First-principles data

compound & symmetry & functional & real part of the relative permittivity at 633 nm & Im(ε) at 633 nm \\
\hline
BaPt2Si & Pnma & DFT (r2SCAN) & -0.55 & 16 \\
LaAu4Al4 & P4_2/nmc & DFT (r2SCAN) & -5.6 & 21 \\
La2NiAg & P4/mmm & DFT (r2SCAN) & -1.3 & 18 \\
Ag2ZnAl2 & C2/c & DFT (r2SCAN) & -12 & 39 \\
Ca3Ni2P3 & Cmcm & DFT (r2SCAN) & 1.6 & 6.7 \\
HfCuGa2 & P4/mmm & DFT (r2SCAN) & 8.0 & 19 \\
BaRh6Si4 & P-6m2 & DFT (r2SCAN) & 3.0 & 27 \\
TaOs3Be8 & P3m1 & DFT (r2SCAN) & 4.2 & 26 \\
CaPd2Al & R-3m & DFT (r2SCAN) & -4.5 & 3.2 \\
Ca2Ir2GaAl & Ibam & DFT (r2SCAN) & 0.40 & 17 \\
Ba2Pt3AuSi4 & P-4m2 & DFT (r2SCAN) & -5.9 & 14 \\
PdPtB & Pmn2_1 & DFT (r2SCAN) & 8.3 & 17 \\
LaRuIn & Pnma & DFT (r2SCAN) & 1.5 & 23 \\
Y2RhAs & Amm2 & DFT (r2SCAN) & 6.7 & 16 \\
Sc2RuAl3 & R-3m & DFT (r2SCAN) & -3.6 & 16 \\
AgAu6Ga & Amm2 & DFT (r2SCAN) & -16 & 9.0 \\
La8P3Te4S & R-3m & r2SCAN+rVV10 & 4.3 & 1.8 \\
La2MgIn3 & Fmmm & DFT (r2SCAN) & -4.4 & 21 \\
Sr3Mg2Ag4 & C2/m & DFT (r2SCAN) & -11 & 7.6 \\
Ba3Ca2Bi4 & C2/m & r2SCAN+rVV10 & 17 & 7.4 \\
Sc3NiPd2Sn3 & P-62m & DFT (r2SCAN) & 6.2 & 21 \\
Hf6NiIr5 & Immm & DFT (r2SCAN) & -0.73 & 12 \\
La2Ru5Ga9 & I4/mmm & DFT (r2SCAN) & 7.4 & 20 \\
Sr2MnScO6 & Fm-3m & r2SCAN+U & 3.5 & 0.13 \\
Y3Pd2Ag & Cmmm & DFT (r2SCAN) & -5.1 & 9.4 \\
Sc5InAl4 & P4/mmm & DFT (r2SCAN) & -2.9 & 28 \\
Sc2IO6 & P4_2/mnm & DFT (r2SCAN) & 5.1 & 0.06 \\
Ca2MgIr3Ge4 & P-4m2 & DFT (r2SCAN) & -8.3 & 9.4 \\
VCoNi2 & P4/mmm & DFT (r2SCAN) & -5.6 & 45 \\
RhPt6Al & P4/mmm & DFT (r2SCAN) & -11 & 27 \\
La2Ni4GaSi & P-3m1 & DFT (r2SCAN) & -4.0 & 15 \\
Sr5Ga2Al3Sn & P-6m2 & DFT (r2SCAN) & 2.6 & 21 \\